First-principles data

| formula | symmetry | method | bulk modulus [GPa] |
|---|---|---|---|
| monoclinic NaZn(SO4)F | C2/c, #15 | DFT (r2SCAN) | 71 |
| orthorhombic intermetallic La3Au9In2 | Immm, #71 | DFT (r2SCAN) | 100 |